{"compound": "hydroxyl-covered monoclinic ZrO2(001) with 7.5 bridged OH groups per nm²", "system": "band of the bend of OH bonded to two Zr (the 3rd highest in wavenumber of 4 such; one mode per cell) at the reacting site after the step O-H* + HfCl4 → O-HfCl3* + HCl, lateral cell size 1.1 nm²", "method": "PBEsol", "remark": "such values missed their lab check in r2SCAN+rVV10; the product may have lower forms", "harmonic frequency [cm^-1]": 773}
{"compound": "product complex for the gas-phase ligand-exchange reaction RhCl3 + GeH4 → RhHCl2 + GeH3Cl", "system": "in the singlet electronic state", "method": "ωB97M-V//ωB97X-D3(BJ)", "remark": "not checked against measurements; a ground state's spin is unsure", "298 K enthalpy referenced to the isolated reactants [kJ/mol]": -181.2}
{"compound": "monoclinic hafnium oxide", "space_group": "P2_1/c, #14", "system": "nearest-neighbor N_i–Ti_Hf pair, total spin moment of 0 μB in the +1 charge state and 1 μB in the 0 charge state, with a metastable structure in the 0 charge state", "method": "r2SCAN", "remark": "one charge is never the lowest (negative U); from an extrapolated curve; such barriers missed their lab check, and real ones can be far lower", "classical electron trapping barrier from configuration-coordinate potential energy curves, defect charge +1 before capture [eV]": 0.13}
{"compound": "rutile tin dioxide", "space_group": "P4_2/mnm, #136", "system": "Os_Sn, charge +1, spin 3/2, about D2h symmetry, nucleus: Sn with 6 O at 2.05 to 2.11 Å, 3.21 Å from the atom with the most spin, mean of 2 alike", "method": "DD-PBE0 on HSE06 geometries", "remark": "the isotropic part lacks core polarization", "isotropic ¹¹⁹Sn hyperfine coupling constant A_iso [MHz]": -209, "anisotropic part (A∥ − a)/2 of the ¹¹⁹Sn hyperfine interaction [MHz]": -6.43}
{"compound": "the reaction cyclo[C(CHCH)CHCHCHCH]* → cyclo[C(CHC)CHCHCHCH]* + H* on Al-terminated Ni2Al3(10-11)", "method": "r²SCAN+rVV10//rev-vdW-DF2", "remark": "the same calculation in rev-vdW-DF2 missed its lab check", "intrinsic activation energy of the surface step, from the adsorbed reactant [eV]": 0.93}
{"compound": "GaSb (gallium antimonide)", "space_group": "F-43m, #216", "system": "[221] tensile deformation with full transverse and shear relaxation", "method": "RPBE", "remark": "the same calculation in r2SCAN missed its lab check", "ideal tensile strength σ_ideal at the first Cauchy stress maximum [GPa]": 7.28}
{"compound": "4H-silicon carbide", "space_group": "P6_3mc, #186", "system": "Rh_C, polytype 4H, site C(k), defect charge -1, Rh off-site after relaxation, defect density 1e20 cm^-3, scattering by free carriers excluded, direction-averaged", "method": "r²SCAN + T-matrix and Boltzmann transport", "remark": "this method missed its lab check on dopants that give free carriers; the defect's scattering is probably a little low", "lattice thermal conductivity at 300 K with defect scattering from force-constant changes only [W m-1 K-1]": 244}
{"compound": "reaction of RhCl(PF3)2 with SiHCl3 to form Rh(SiCl3)(PF3)2 and HCl in the gas phase", "method": "ωB97X-D3(BJ)", "d(H–Cl) of the new bond in the second product [angstrom]": 1.28, "H–Cl Mayer bond order in the second product (new bond)": 0.99}
{"compound": "wurtzite aluminum nitride", "space_group": "P6_3mc, #186", "system": "nearest-neighbor H_i–Ca_Al pair, charge +1, C1 symmetry, local vibrational mode: the 2nd highest of 3, a bend or wag of H across its bond to N", "method": "HSE06 at r²SCAN's lattice", "harmonic vibrational frequency [cm^-1]": 1065}
{"compound": "(001)-oriented polar orthorhombic Hf0.5Zr0.5O2 (space group Pca2_1) between short-circuited titanium-terminated TiN(111) electrodes", "system": "8 cation planes thick, ordered alloy, rock-salt TiN strained to fit the film, abrupt single-domain model, polarization counted from cubic fluorite, with Nb in place of all the outermost cations and 1/2 O added for each outermost cation at its top interface, polarized toward the top interface, planes counted from the interface that the polarization points away from", "method": "r²SCAN+rVV10", "remark": "not checked against measurements", "layer-resolved density of states at E_F for cation layer 7 [per eV per cation]": 0.023, "layer-resolved density of states at E_F for cation layer 8 [per eV per cation]": 0.33}
{"compound": "saddle point for the gas-phase Sn(CH3)3F + HF → Sn(CH3)2F2 + CH4 protonolysis reaction", "system": "reaction path with 2S+1 = 1", "method": "ωB97X-D3(BJ)", "unsigned imaginary frequency ν_i [cm^-1]": 1056, "Hirshfeld group charge Q of the atoms originating from the first reactant [e]": 0.18}
{"compound": "GaN (gallium nitride)", "space_group": "P6_3mc, #186", "system": "recoiling N atom, wurtzite-type, 192-atom supercell at 0 K, one trajectory, recoil atom 4-fold coordinated by Ga, launched with 17.2 eV along [-1 0.57 0.43 0.55], 33° from head-on with a bonding partner, Ga atom 1.6 Å along the launch line and 1.1 Å off it", "method": "r²SCAN molecular dynamics", "displacement of the primary knock-on atom from its lattice site at 2.92 fs [angstrom]": 0.44, "displacement of the primary knock-on atom from its lattice site at 3.66 fs [angstrom]": 0.54, "displacement of the primary knock-on atom from its lattice site at 5.16 fs [angstrom]": 0.74, "displacement of the primary knock-on atom from its lattice site at 7.64 fs [angstrom]": 0.98, "displacement of the primary knock-on atom from its lattice site at 11.81 fs [angstrom]": 1.30, "displacement of the primary knock-on atom from its lattice site at 17.48 fs [angstrom]": 1.70}